Formula & Space group & Method & Calculated bandgap [eV] \\
\hline
HgSb$_2$Se$_2$Cl$_2$ & C2/m & DFT (r2SCAN) & 1.11 \\